Simulation summary

Q: What does hybrid DFT (HSE06) give for ZnCd₅Se₃TeS₂ in No. 6?
A: The computed energy gap is 1.4 eV.

Task: estimate the hybrid DFT (HSE06) result for a (001)-oriented GaAl₂PAs₂ surface in No. 71 (t_film = 11.3 Å).
Answer: computed energy gap 0.0 eV

Q: What does HISS+SOC give for a (100)-oriented surface of HgSe (mercury(II) selenide) in No. 59 (t_film = 10.8 Å)?
A: The computed energy gap is 1.5 eV.
Measurements on bulk HgSe (F-43m) find a band gap of 0.0 eV (zero-gap material).

Q: What does HISS give for Ge₂ZrF₈ in No. 12?
A: The computed energy gap is 6.3 eV.

Task: estimate the hybrid DFT (HSE06) result for Pb₂SnMgTe₄ in No. 2.
Answer: computed energy gap 0.7 eV

Q: What does HSE12 give for a (112̄0)-oriented RhPt₂Ga₂ surface in No. 164 (t_film = 8.2 Å)?
A: The computed energy gap is 0.0 eV.

Q: What does GW (G0W0@r²SCAN) give for NaIBr3 in P-1?
A: The computed energy gap is 3.3 eV.

Task: estimate the hybrid DFT (HSE06) result for the (100) surface of RbNa2SbO4 in I-42m (5.9 Å film).
Answer: computed energy gap 4.3 eV